Computed values

clean Cu(111), surface Cu atom (bonded to 9 Cu, and to N of the adsorbate; 0.2 Å above the adsorbate-free surface's top heavy atom; one of 4 alike) beside the adsorbed product of the step Ti(NMe2)3* → Ti(NMe2)2* + NMe2* (earlier: Ti(NMe2)4 dissociates at its bond to NMe2), coverage 1.14 × 10¹⁴ cm⁻² by r²SCAN on r²SCAN+rVV10 geometries (remark: the product may have lower forms) → ground-state QTAIM charge of Cu 0.18 e, Bader charge on core-ionised Cu, counting the hole's positive charge 0.68 e